| compound | space group | method | remark | min. optical phonon freq. at Γ (imag. as negative) [cm-1] |
|---|---|---|---|---|
| Sr₃HfSn₂O₉ | Cmmm | SevenNet-0 (machine-learned potential) | - | -111.2 |
| ZrSiCSn | P3m1 | PET-OMat-S (machine-learned potential) | doubtful: the cell's symmetry or starting geometry may have kept it from a lower structure | 71.39 |